First-principles data

Crystal, System, Functional, Remark, Result
"Si-N bond breaking by H2O (NH3-assisted, aqueous, Si3N4 cluster model Si(NH2)2(OH)-N(SiH3)2)", "explicit solvation by 3 further H2O, 1 mol dm⁻³ etchant, by an associative mechanism", LC-ωPBE-D3(BJ)/SMD//B3LYP-D4, "this method missed its lab check; the change with temperature is unreliable; probably overstates the barrier, as another protonated group would leave first; ωB97M-V's Si-N barriers are far below those from measured etch rates", log10 of the Eyring rate constant per bond (s⁻¹) at 80 °C and 1 M etchant -1.6
aqueous cleavage of the Si-H bond of Si-H on the dimer of a nine-atom cage cut from Si(100) and capped with H (a cluster model of silicon) by F⁻, "explicit solvation by 3 further H2O, 1 mol dm⁻³ etchant, by an associative mechanism", ωB97M-V/SMD//B3LYP-D4, this method missed its lab check; the change with temperature is unreliable, log10 of the Eyring rate constant per bond (s⁻¹) at 80 °C and 1 M etchant -9.2
the aqueous cleavage of the Hf-O bond of Hf(OH)3-OHf(OH)3 (a cluster model of HfO2) by HF, "6 further explicit waters, etchant at 1 mol/L, a path on which the metal first binds the new group", r2SCAN-D4/SMD//B3LYP-D4, "this method missed its lab check; the change with temperature is unreliable; the metal has fewer neighbors than in many solids, so may react far more easily than its film; the metal may hold too few waters; ωB97M-V's barriers on metals are below measured ones; forms with a further bridge, which can be much lower, were left out", log10 of the Eyring rate constant per bond (s⁻¹) at 80 °C and 1 M etchant 5.2
cleavage of the Si-N bond in SiF3-NHSiH3 (a Si3N4 model cluster) by aqueous F⁻, "explicit solvation by 4 further H2O, 1 mol dm⁻³ etchant, by an associative mechanism", LC-ωPBE-D3(BJ)/SMD//B3LYP-D4, this method missed its lab check; the change with temperature is unreliable; ωB97M-V's Si-N barriers are far below those from measured etch rates, log10 of the Eyring rate constant per bond (s⁻¹) at 80 °C and 1 M etchant 6.8
Al–N bond cleavage in Al(OH)2(H2O)-NHAl(OH)2(H2O) (a cluster model of AlN) by HBr in aqueous solution, "via initial addition of the incoming ligand to the metal, 1 M etchant as a preformed complex, 3 added explicit waters", ωB97M-V/C-PCM//B3LYP-D4, "this method missed its lab check; the change with temperature is unreliable; the metal has fewer neighbors than in many solids, so may react far more easily than its film; the metal may hold too few waters; ωB97M-V's barriers on metals are below measured ones; forms with a further bridge, which can be much lower, were left out", log10 of the pseudo-first-order Eyring rate constant per bond in s⁻¹ at 80 °C and 1 mol/L preassociated etchant 0.8
H3O⁺-assisted cleavage of the Si–O bond by H3PO4 in water for the Si(OSiH3)(OH)2-OSiH3 cluster model of SiO2, "1 M pre-complexed etchant, +3 explicit H2O, associative route", LC-ωPBE-D3(BJ)/SMD//B3LYP-D4, this method missed its lab check; the change with temperature is unreliable, log10 of the pseudo-first-order Eyring rate constant per bond in s⁻¹ at 80 °C and 1 mol/L preassociated etchant 0.3; log10 of the pseudo-first-order Eyring rate constant per bond in s⁻¹ at 160 °C and 1 mol/L preassociated etchant 0.5
reaction of the OH⁻ anion with Sc(OH)F(H2O)–OSc(OH)2(H2O) (model compound for Sc2O3) that cleaves the Sc–O linkage in water, "3 extra explicit H2O, [etchant] = 1 M, hydrolysis pathway", ωB97M-V/C-PCM//B3LYP-D4, "this method missed its lab check; the change with temperature is unreliable; the metal has fewer neighbors than in many solids, so may react far more easily than its film; the metal may hold too few waters; ωB97M-V's barriers on metals are below measured ones; forms with a further bridge, which can be much lower, were left out", log10 of the Eyring rate constant per bond (s⁻¹) at 80 °C and 1 M etchant 8.0
aqueous cleavage of the Si-O bond of SiF3-OAl(OH)3⁻ (a cluster model of a silicate of Al) by water, "associative pathway in pure water, 3 extra explicit H2O", ωB97M-V/C-PCM//B3LYP-D4, "this method missed its lab check; the change with temperature is unreliable; the metal has fewer neighbors than in many solids, so may react far more easily than its film; the metal may hold too few waters; forms with a further bridge, which can be much lower, were left out", log10(k_Eyring/s⁻¹) per bond at 80 °C in pure water 4.0; log10(k_Eyring/s⁻¹) per bond at 160 °C in pure water 3.7
reaction of the HF2⁻ anion with WO2(OH)–OWO2OH (model compound for WO3) that cleaves the W–O linkage in water, "1 further explicit water, etchant at 1 M, pathway in which the metal is attacked first by the new group", r2SCAN-D4/SMD//B3LYP-D4, "this method missed its lab check; the change with temperature is unreliable; the metal has fewer neighbors than in many solids, so may react far more easily than its film; the metal may hold too few waters; with so few waters the barrier may be far off; ωB97M-V's barriers on metals are below measured ones; forms with a further bridge, which can be much lower, were left out", log10 of the Eyring rate constant per bond (s⁻¹) at 80 °C and 1 M etchant 8.0
the aqueous oxidation of the Ge-Ge bond of Ge(GeH3)2(OH)-GeH3 (a cluster model of germanium) by H2O2, "3 further explicit waters, etchant at 1 mol/L, one-step oxidation", LC-ωPBE-D3(BJ)/SMD//B3LYP-D4, this method missed its lab check; ωB97M-V's barriers for Ge and SiGe are far above those from measured etch rates, log10 of the Eyring rate constant per bond (s⁻¹) at 25 °C and 1 M etchant -17.8
"cleavage of the Si(OH)F-Si back bond (the Si-Si bond) by aqueous F⁻ and NH4⁺ on an edge of a ten-atom Si cluster capped with H, representing a Si(100) face", "1 M pre-complexed etchant, +3 explicit H2O, associative route", PBE0-D3(BJ)/SMD//B3LYP-D4, this method missed its lab check; the change with temperature is unreliable, log10 of the pseudo-first-order Eyring rate constant per bond in s⁻¹ at 80 °C and 1 mol/L preassociated etchant 6.5
H3O⁺-assisted cleavage of the Y–O bond by HF in water for the Y(OH)F(H2O)-OY(OH)2(H2O) cluster model of Y2O3, "via initial addition of the incoming ligand to the metal, 1 M etchant as a preformed complex, 3 added explicit waters", r2SCAN-D4/SMD//B3LYP-D4, "this method missed its lab check; the change with temperature is unreliable; the metal has fewer neighbors than in many solids, so may react far more easily than its film; the metal may hold too few waters; ωB97M-V's barriers on metals are below measured ones; forms with a further bridge, which can be much lower, were left out", log10 of the pseudo-first-order Eyring rate constant per bond in s⁻¹ at 80 °C and 1 mol/L preassociated etchant 7.1
"cleavage of the Ga–O bond in the Ga(OH)2(H2O)–OIn(OH)2(H2O) cluster (a model of In, Ga, Zn or Sn oxide, e.g. IGZO or ITO) by aqueous HCl", "via initial addition of the incoming ligand to the metal, 1 M etchant as a preformed complex, 3 added explicit waters", ωB97M-V/C-PCM//B3LYP-D4, "this method missed its lab check; the change with temperature is unreliable; the metal has fewer neighbors than in many solids, so may react far more easily than its film; the metal may hold too few waters; ωB97M-V's barriers on metals are below measured ones; forms with a further bridge, which can be much lower, were left out", log10 of the pseudo-first-order Eyring rate constant per bond in s⁻¹ at 80 °C and 1 mol/L preassociated etchant 8.6
the aqueous oxidation of the In-P bond of In(OH)2(H2O)-PH2 (a cluster model of InP) by H2O2, "3 further explicit waters, etchant at 1 mol/L, multistep oxidation", ωB97M-V/C-PCM//B3LYP-D4, "this method missed its lab check; the change with temperature is unreliable; B3LYP-D4 and ωB97M-V disagree, so the saddle may be misplaced; probably too high, as this functional overestimates saddles with a long O-O bond; the metal has fewer neighbors than in many solids, so may react far more easily than its film; the metal may hold too few waters; ωB97M-V's barriers on metals are below measured ones", log10 of the Eyring rate constant per bond (s⁻¹) at 80 °C and 1 M etchant -6.2
B–O bond scission by F⁻(aq) in the B(OH)2–OSi(OH)3 cluster model of borosilicate glass, "explicit solvation by 4 further H2O, 1 mol dm⁻³ etchant, by an associative mechanism", PBE0-D3(BJ)/SMD//B3LYP-D4, this method missed its lab check; the change with temperature is unreliable, log10 of the Eyring rate constant per bond (s⁻¹) at 80 °C and 1 M etchant 3.4
the aqueous cleavage of the Al-P bond of AlCl2(H2O)-PH2 (a cluster model of AlP) by acid hydrolysis with H3O⁺, "3 further explicit waters, etchant at 1 mol/L, hydrolysis", ωB97M-V/C-PCM//B3LYP-D4, "this method missed its lab check; the change with temperature is unreliable; the metal has fewer neighbors than in many solids, so may react far more easily than its film; the metal may hold too few waters; ωB97M-V's barriers on metals are below measured ones", log10 of the Eyring rate constant per bond (s⁻¹) at 80 °C and 1 M etchant 5.2; log10 of the Eyring rate constant per bond (s⁻¹) at 160 °C and 1 M etchant 4.6